Formula  System  Theory  Remark  Result
the reaction CHNH2* → CNH2* + H* on Cu(111)  -  harmonic transition-state theory on rev-vdW-DF2  this method missed its lab check on barriers  log10(kf/s⁻¹) at 200 °C 5.7; log10(kf/s⁻¹) at 300 °C 6.9; log10(kf/s⁻¹) at 400 °C 7.8; log10 of the reverse reaction rate per site in s⁻¹ at unit coverages and 300 °C 7.6
SiF(CH3)3* dissociation into SiF(CH3)2* and CH3* on Ir(111)  -  harmonic transition-state theory on r²SCAN+rVV10//rev-vdW-DF2  the same calculation in rev-vdW-DF2 missed its lab check on barriers  log10(kf/s⁻¹) at 200 °C 0.4; log10(kf/s⁻¹) at 300 °C 2.2; log10(kf/s⁻¹) at 400 °C 3.5; log10 of the reverse reaction rate per site in s⁻¹ at unit coverages and 300 °C -5.9; reactive sticking coefficient at 300 °C (log10) -8.4
surface reaction OH(ads) → H(ads) + O(ads) on Al/Co-terminated CoAl(110)  -  harmonic transition-state theory on optB88-vdW//rev-vdW-DF2  the same calculation in rev-vdW-DF2 missed its lab check on barriers  log10(kf/s⁻¹) at 200 °C 6.0; log10(kf/s⁻¹) at 300 °C 7.3; log10(kf/s⁻¹) at 400 °C 8.2; log10 of the reverse reaction rate per site in s⁻¹ at unit coverages and 300 °C 0.3
the reaction CH3NHCCH2* → CH2CNHCH2* + H* on Rh(111)  -  harmonic transition-state theory on r²SCAN+rVV10//rev-vdW-DF2  the same calculation in rev-vdW-DF2 missed its lab check on barriers; the slab's lower magnetic state isn't used  log10(kf/s⁻¹) at 200 °C 7.0; log10(kf/s⁻¹) at 300 °C 8.2; log10(kf/s⁻¹) at 400 °C 9.0; log10 of the reverse reaction rate per site in s⁻¹ at unit coverages and 300 °C 5.6
CHCHCHC(C)CH* → CHCHCH* + CHCC* step on the Ni-terminated (100) facet of δ-Ni2Si, indexed with b < a < c  -  harmonic transition-state theory on rev-vdW-DF2  this method missed its lab check on barriers  log10(kf/s⁻¹) at 200 °C -1.7; log10(kf/s⁻¹) at 300 °C 1.0; log10(kf/s⁻¹) at 400 °C 2.9; log10 of the reverse reaction rate per site in s⁻¹ at unit coverages and 300 °C 2.7
the reaction SiF3CH3* → CH3* + SiF3* on Si-terminated Mo3Si(110)  -  harmonic transition-state theory on r²SCAN+rVV10//rev-vdW-DF2  the same calculation in rev-vdW-DF2 missed its lab check on barriers; DFT didn't follow the whole path  log10(kf/s⁻¹) at 200 °C -0.2; log10(kf/s⁻¹) at 300 °C 1.7; log10(kf/s⁻¹) at 400 °C 3.0; log10 of the reverse reaction rate per site in s⁻¹ at unit coverages and 300 °C 0.2; reactive sticking coefficient at 300 °C (log10) -10.8
the reaction CH2CH* → C2H2* + H* on N-terminated ε-TaN(10-11)  -  harmonic transition-state theory on r²SCAN+rVV10//rev-vdW-DF2  the same calculation in rev-vdW-DF2 missed its lab check on barriers; the barrier may be too low, as DFT didn't follow the whole path  log10(kf/s⁻¹) at 200 °C 9.3; log10(kf/s⁻¹) at 300 °C 10.0; log10(kf/s⁻¹) at 400 °C 10.6; log10 of the reverse reaction rate per site in s⁻¹ at unit coverages and 300 °C 1.6
reaction Mo((CH3)3CN)2(N(CH3)2)2* → Mo((CH3)3CN)2(CH3NCH2)(N(CH3)2)* + H* on Mo(110) precovered with 4.6 O per nm²  surface cell area 1.75 nm²  harmonic transition-state theory on r²SCAN+rVV10//rev-vdW-DF2  the same calculation in rev-vdW-DF2 missed its lab check on clean surfaces' barriers; may be too fast, as any rise to the separated fragments isn't counted  log10(kf/s⁻¹) at 200 °C 9.0; log10(kf/s⁻¹) at 300 °C 9.6; log10(kf/s⁻¹) at 400 °C 10.1; log10 of the unblocked reaction probability per gas-surface encounter at 300 °C (no blocking by the layer) 0.0
cleavage of hydrogen from surface-bound CH2CH, with C2H2 and H both staying adsorbed, on C54-TiSi2(111) terminated by silicon  -  harmonic transition-state theory on rev-vdW-DF2  this method missed its lab check on barriers  log10(kf/s⁻¹) at 200 °C 7.1; log10(kf/s⁻¹) at 300 °C 8.1; log10(kf/s⁻¹) at 400 °C 8.9; log10 of the reverse reaction rate per site in s⁻¹ at unit coverages and 300 °C 7.5
surface reaction cyclo[CH2CH2CHCHCH](ads) → CpH(ads) + H(ads) on Al/Ir-terminated IrAl(110)  -  harmonic transition-state theory on rev-vdW-DF2  this method missed its lab check on barriers  log10(kf/s⁻¹) at 200 °C 7.6; log10(kf/s⁻¹) at 300 °C 8.7; log10(kf/s⁻¹) at 400 °C 9.5; log10 of the reverse reaction rate per site in s⁻¹ at unit coverages and 300 °C 2.0
surface reaction Al(N(CH3)2)Br2(ads) → AlBr2(ads) + N(CH3)2(ads) on Al3Sc(111), Al/Sc-terminated  -  harmonic transition-state theory on rev-vdW-DF2  this method missed its lab check on barriers  log10(kf/s⁻¹) at 200 °C 5.8; log10(kf/s⁻¹) at 300 °C 7.2; log10(kf/s⁻¹) at 400 °C 8.2; log10 of the reverse reaction rate per site in s⁻¹ at unit coverages and 300 °C 8.9; reactive sticking coefficient at 300 °C (log10) 0.0
reaction CoCl* + H* → Co* + HCl* on Si-terminated CoSi2(111) precovered with 8.1 Cl per nm²  surface cell area 1.12 nm²  harmonic transition-state theory on rev-vdW-DF2  this method missed its lab check on clean surfaces' barriers; the layer rearranges into a higher form than its reference, and a lower one may exist; the surface itself rearranges; only an estimate, as no saddle converged; may be too fast, as any rise to the separated fragments isn't counted  log10(kf/s⁻¹) at 200 °C, per site at unit coverages 0.7; log10(kf/s⁻¹) at 300 °C, per site at unit coverages 2.9; log10(kf/s⁻¹) at 400 °C, per site at unit coverages 4.4